First-principles data

amorphous In-Ga-Zn oxide (In:Ga:Zn = 5:1:6), In atom (bonded to 5 O; to 6 O without the defect; 2.49 Å from the defect) at an O vacancy with one H 2.5 Å away (charge -1; as H on metal; the missing O was bonded to 2 In and 2 Zn; the metals nearest to the vacant site are In at 1.6 Å, In at 1.9 Å, In at 2.5 Å, Zn at 2.5 Å and Zn at 2.8 Å); LAK on r²SCAN geometries (remark: such values missed their lab check, which had only other elements; a learned potential made the glass; it may ionize in a larger cell; metals trap two of the electrons, and in HSE06 such forms are almost never as stable as charge +1; includes a lasting rearrangement of the glass; the sign means little, as η is near 1); ¹¹⁵In NQCC (C_Q) 134 MHz
CSi (space group F-43m), missing carbon atom at the silicon-terminated core of the 30° Shockley partial, Burgers vector 1/6⟨112⟩, line along ⟨110⟩, glide plane (111), core structure: glide set, with its core atoms paired along the line, one defect per 12.3 Å of line; r²SCAN (remark: not checked against measurements); +2/+1 charge-state transition energy at the dislocation core, referenced to the bulk valence band edge 0.62 eV; +1/0 charge-state transition energy at the dislocation core, referenced to the bulk valence band edge 0.88 eV; bulk defect level (+2/+1) above Ev 1.31 eV; bulk defect level (+1/0) above Ev 1.53 eV